First-principles data

* bare Cu(111), Si atom (bonded to N and 3 C) of intact adsorbed trimethyl(pyrrolidino)silane, coverage 0.67 per nm²: r²SCAN ΔSCF on r²SCAN+rVV10 geometries (remark: its lab check passed, but had no case like this) binding energy of the Si 2p3/2 photoemission line (zero at the Fermi level, calibrated using one measured line) 100.80 eV